We ran CCSD(T)//ωB97X-D3(BJ) on the gas-phase bond fission of CoF2Cl yielding CoF2 + Cl (remark: not checked against measurements) and found that its bond dissociation energy (BDE) at 0 K is 2.01 eV.
We ran ωB97M-V//ωB97X-D3(BJ) on the gas-phase dissociation MoO2MeCl → MoO2Cl + CH3 (remark: not checked against measurements) and found that its bond dissociation energy (BDE) at 0 K is 2.92 eV.
When the gas-phase bond fission of AlCl2(NCO) yielding AlCl(NCO) + Cl is calculated with B2GP-PLYP-D3(BJ)//ωB97X-D3(BJ) (remark: not checked against measurements), the bond dissociation energy (BDE) at 0 K is 4.96 eV.
We ran ωB97M-V//ωB97X-D3(BJ) on the gas-phase dissociation ReO(OH) → ReO + OH (remark: not checked against measurements; a ground state's spin is unsure; lacks the spin-orbit correction) and found that its bond dissociation energy (BDE) at 0 K is 5.06 eV.
When the gas-phase dissociation (SiMe2OMe)2O → CH3OSi(CH3)OSi(CH3)2OCH3 + CH3 (parent molecule: 1,3-dimethoxytetramethyldisiloxane) is calculated with r²SCAN-D4//ωB97X-D3(BJ) (remark: not checked against measurements), the bond dissociation energy (BDE) at 0 K is 3.73 eV.
When cleavage of the Ru(CO)–N2 bond in gas-phase Ru(CO)(N2) is calculated with PBE0-D3(BJ)//ωB97X-D3(BJ) (remark: not checked against measurements), the bond dissociation energy (BDE) at 0 K is 0.96 eV.
When the gas-phase dissociation SnMe3(dmae) → SnMe2(dmae) + CH3 (dmae: 2-dimethylaminoethoxo) is calculated with r²SCAN-D4//ωB97X-D3(BJ) (remark: not checked against measurements), the bond dissociation energy (BDE) at 0 K is 2.45 eV.
When the gas-phase dissociation SiHClBr2 → SiHBr2 + Cl is calculated with PBE0-D3(BJ)//ωB97X-D3(BJ) (remark: not checked against measurements), the bond dissociation energy (BDE) at 0 K is 4.50 eV.
When the gas-phase bond fission of HfH2Cl yielding HfH2 + Cl is calculated with CCSD(T)//ωB97X-D3(BJ) (remark: not checked against measurements), the bond dissociation energy (BDE) at 0 K is 5.38 eV.
We ran B2GP-PLYP-D3(BJ)//ωB97X-D3(BJ) on the gas-phase bond fission of TiCl3Br yielding TiCl2Br + Cl (remark: not checked against measurements) and found that its bond dissociation energy (BDE) at 0 K is 4.05 eV.
We ran r²SCAN-D4//ωB97X-D3(BJ) on the gas-phase dissociation RuEt(CO)2 → RuEt(CO) + CO (remark: not checked against measurements) and found that its bond dissociation energy (BDE) at 0 K is 2.15 eV.
When the gas-phase dissociation Zn(SiMe3)2 → Zn(SiMe3) + SiMe3 is calculated with ωB97M-V//ωB97X-D3(BJ) (remark: not checked against measurements), the bond dissociation energy (BDE) at 0 K is 2.77 eV.